DFT (r2SCAN) gives the (001) surface of BOF [Pbca] an ionization potential of 10.88 eV.
perturbation theory (r2SCAN) gives PdGa₂Te₄ (palladium gallium telluride) [#87] (temperature: 600, bands: hse06, carriers: electrons, doping: 19) an ε_∞ (AMSET input) of 11.5.
DFT (r2SCAN) gives Li₂Ca₈O₉ (lithium calcium oxide) [#166] a magnetic moment per atom of 0.00 Bohr magnetons per atom.
DD-r2SCANH with spin-orbit coupling gives CaPbSe₂ (calcium lead selenide) [#166] a calculated energy gap of 1.81 eV.
DFT (r2SCAN) predicts that the (3-1-24) face of CaNd₆Sc₇Te₁₄ (calcium neodymium scandium telluride) [#148] has a work function of 2.89 eV.
DFT (r2SCAN) predicts that Sc2HfB4O [R-3m] has an atomic volume of 10.2 Å3/atom.
r2SCAN+DMFT at 600 K gives SnVO₂ (tin vanadium oxide) [#166] (remark: with mostly assumed scattering) a κ_el (DMFT, PM phase, T = 600 K) of 54.9 W/(m·K).
DFT (r2SCAN) gives Ba4 Cr1 Mo2 O12 Sc1 [#166] a calculated density of 6.48 g/cm3, a decomposition energy (negative if stable) of 8 meV atom⁻¹, a cohesive energy (E_coh) of 5.97 eV/atom and a D(E_F) of 0.24 per eV per atom.
DFT (r2SCAN) predicts that CuTaSe₂ (copper tantalum selenide) [#186] has an enthalpy of formation of -0.60 eV/atom.
DFT (r2SCAN) gives the (10-17) surface of NbW3 [R-3m] a specific surface energy of 3.71 J/m2.
DFT (r2SCAN) gives Li₆Zn₁₃O₁₆ (lithium zinc oxide) [#218] an atomic volume of 10.9 Å3/atom.
DFT (r2SCAN) gives Ba2 Ge3 Hf2 O12 [#4] an enthalpy of formation of -2.80 eV/atom.
r2SCAN+U predicts that Cr1 Li1 O6 Te2 [#122] has a calculated density of 4.62 g/cm3 and a decomposition energy (negative if stable) of -12 meV atom⁻¹.
ensemble Monte Carlo (on r2SCAN's valleys corrected by HSE06) predicts that CuGaS₂ (copper gallium sulfide) [#33] (bands: hse06, direction: fastest, kelvin: 300, field: 100, length: 50) has an electron peak velocity v_peak of 1.74 10⁷ cm/s, a field E at which electron v_d reaches 90% of v_max of 25 kV/cm, an electron peak-velocity field of 35 kV/cm, a drop in electron drift velocity from its peak to its value at twice the peak field of 35 %, an electron drift velocity under an applied field of 100 kV/cm of 0.85 10⁷ cm/s and a mean electron energy ⟨E⟩ (F = 100 kV/cm) of 0.579 eV.
DFT (r2SCAN) gives the (110) surface of In4AsSe3 [Pm-3m] a work function of 4.28 eV.
Boltzmann equation in PET-MAD, on a structure that the potential relaxed and DFT didn't gives NaTl₆In₇S₁₄ (sodium thallium indium sulfide) [#148] (temperature: 300) a direction-averaged lattice thermal conductivity at 300 K from the phonon BTE with a machine-learning interatomic potential of 0.92 W/(m·K), a largest eigenvalue of the κ_l tensor at 300 K (MLIP + BTE) of 1.03 W/(m·K), a MLIP-BTE phonon thermal conductivity at 300 K, minimised over all directions of 0.71 W/(m·K), a MLIP-based Boltzmann-transport lattice thermal conductivity anisotropy (highest/lowest direction) at 300 K of 1.44, a κ_L,avg (300 K, isotopically pure, BTE, MLIP) of 0.92 W/(m·K) and an average phonon linewidth as a percentage of frequency at 300 K from a BTE calculation with a machine learning potential (MLP) of 6.55 %.